NbSn2S6 (space group C2/m), 2D sheet, 2L by rVV10 => vacuum work function 5.89 eV
Au3Ag2CuIn2 (space group Cm) by DFT-HSE06 => calculated E_gap 0.00 eV